First-principles data

Ta2CoNi5Al4 (space group I4/mmm); TM (remark: doubtful: it includes the strain energy of another functional's geometry); mixing enthalpy with respect to P4/mmm TaCo3Al2 and P4/mmm TaNi3Al2: 8.822 meV/atom
Ta2Co3Ni3Al4 (space group I4/mmm); LAK (remark: doubtful: it includes the strain energy of another functional's geometry); mixing enthalpy with respect to P4/mmm TaCo3Al2 and P4/mmm TaNi3Al2: 17.14 meV/atom